Computed values

* In4N3P [I-42m]: HSE12 theoretical Eg (direct) 0.557 eV
* La2H2ClI3 [P3m1]: HSE06+D3 theoretical Eg (direct) 4.300 eV
* Zn4Pb2Se4TeS [Cm]: rMS-RPBEl theoretical Eg (direct) 1.594 eV
* NaY2AgSe4 [P2/m]: r2SCAN0 theoretical Eg (direct) 3.875 eV
* Mg2SiGeBi4 [I-4], using the Mg2SiGeSb4 cell parameters: HSE06 hybrid DFT theoretical Eg (direct) 0.286 eV
* CsLaHgBr6 [P312], at 1 GPa: HSEsol theoretical Eg (direct) 3.178 eV
* SrAuF5 [P-1], on the lattice of CaAuF5: optPBE-vdW theoretical Eg (direct) 1.535 eV
* Ga2Al2P3As [Pmm2]: HSE06 hybrid DFT theoretical Eg (direct) 2.243 eV